{"compound": "NiHfSi", "space_group": "#119", "system": "V_Ni (q = 0) defect, under -0.75% of biaxial strain in the (001) plane (on the ordered crystal's own axes), 24-atom cell", "method": "PBE+rVV10L", "calculated E_LUMO − E_HOMO [eV]": 0.117}
{"compound": "Mo2Se3Te", "space_group": "#31", "system": "Se_Mo (q = 0) defect (next to 6 Se), 24-atom cell", "method": "DFT (LDA)", "calculated E_LUMO − E_HOMO [eV]": 0.000}
{"compound": "sulvanite VCu3S4", "space_group": "#215", "system": "Mo_V defect, 1 in 4", "method": "B3LYP+D3(BJ)", "calculated E_LUMO − E_HOMO [eV]": 0.000, "net magnetic moment of the simulation cell (spin only) [μB]": 1, "highest spin moment of any atom [μB]": 0.537}
{"compound": "Mo2S2SeTe", "space_group": "P3m1", "method": "hybrid DFT (HSE06)", "calculated E_LUMO − E_HOMO [eV]": 0.000}
{"compound": "AlGa3InAs5", "space_group": "#8", "system": "Al_Ga (q = 0) defect (site 2 of 3), 30-atom cell", "method": "vdW-DF-cx", "calculated E_LUMO − E_HOMO [eV]": 0.114}
{"compound": "Si2N2O", "space_group": "Cmc21", "system": "S substituting for N, 1 in 12", "method": "mBJ", "calculated E_LUMO − E_HOMO [eV]": 3.008}
{"compound": "Nb2LiNaO6", "space_group": "#146", "system": "N_O defect (4-fold site), 1 in 24", "method": "r2SCAN0", "calculated E_LUMO − E_HOMO [eV]": 3.157, "net magnetic moment of the simulation cell (spin only) [μB]": 1, "highest spin moment of any atom [μB]": 0.655}
{"compound": "quartz-type germanium(IV) oxide", "system": "N_O defect, 5.56% N", "method": "DFT-PBE", "calculated E_LUMO − E_HOMO [eV]": 1.451}
{"compound": "LiGe2N3", "space_group": "Cmc21", "system": "C substituting for N (4-fold site), 1 in 18", "method": "HSE06@PBE", "calculated E_LUMO − E_HOMO [eV]": 2.014, "net magnetic moment of the simulation cell (spin only) [μB]": 1, "highest spin moment of any atom [μB]": 0.233}
{"compound": "PtSn3Se8", "space_group": "#10", "system": "Nb_Sn defect (site 3 of 3), 1 in 6", "method": "PBE+D3(BJ)", "calculated E_LUMO − E_HOMO [eV]": 0.000}
{"compound": "GaIn3P2As2", "space_group": "#160", "system": "Se_As defect (next to 3 Ga and 1 In), 1 in 8", "method": "DFT (LDA)", "calculated E_LUMO − E_HOMO [eV]": 0.000}
{"compound": "In2TeSe", "space_group": "#186", "method": "rev-vdW-DF2", "calculated E_LUMO − E_HOMO [eV]": 0.058}
{"compound": "C11b Al2Fe", "system": "H_i (q = 0) defect, 27-atom cell", "method": "DFT-PBEsol", "calculated E_LUMO − E_HOMO [eV]": 0.000}
{"compound": "lithium hexafluoromanganate(IV) (Li2MnF6)", "space_group": "#136", "system": "V_F (q = 0) defect (site 1 of 2), 36-atom cell", "method": "PBEsol+U", "calculated E_LUMO − E_HOMO [eV]": 1.521}
{"compound": "scandium trichloride (ScCl3)", "space_group": "#148", "system": "Zr_Sc defect, 12.5% Zr", "method": "r2SCAN+D3(BJ)", "remark": "doubtful", "calculated E_LUMO − E_HOMO [eV]": 0.437}
{"compound": "Mg2SnSiN4", "space_group": "I-4", "system": "neutral Sn interstitial, 32-atom cell", "method": "HSE06@PBE", "calculated E_LUMO − E_HOMO [eV]": 0.764}
{"compound": "WHfAg2S6", "space_group": "#146", "system": "Li_i (q = 0) defect, 30-atom cell", "method": "DFT-PBE", "calculated E_LUMO − E_HOMO [eV]": 0.000}
{"compound": "TiGe3O8", "space_group": "#65", "system": "N_O defect (site 2 of 3), 1 in 16", "method": "DFT-PBEsol", "calculated E_LUMO − E_HOMO [eV]": 0.713}
{"compound": "Nb2OC", "space_group": "#44", "system": "V_Nb (q = 0) defect (next to 4 C and 2 O), 36-atom cell", "method": "hybrid DFT (HSE06)", "remark": "doubtful: the step to a band edge, which was taken from another method's bands, may not hold here", "calculated E_LUMO − E_HOMO [eV]": 0.000}
{"compound": "B2NP", "space_group": "#8", "method": "DFT-PBE", "calculated E_LUMO − E_HOMO [eV]": 0.163, "calculated largest gap near EF [eV]": 0.205}
{"compound": "Sb4Se3Te3", "space_group": "Pm", "system": "P substituting for Te (site 1 of 3), 1 in 12", "method": "DFT (LDA)", "calculated E_LUMO − E_HOMO [eV]": 0.000}
{"compound": "nickel sulphide (NiS)", "space_group": "#131", "method": "DFT-PBEsol", "calculated E_LUMO − E_HOMO [eV]": 0.000}
{"compound": "GeSc2Se2Te2", "space_group": "#44", "system": "As_Se defect (4-fold site), 25% As", "method": "DFT (LDA)", "calculated E_LUMO − E_HOMO [eV]": 0.000}
{"compound": "In3P2Sb", "space_group": "#21", "method": "DFT-PBE", "calculated E_LUMO − E_HOMO [eV]": 0.000}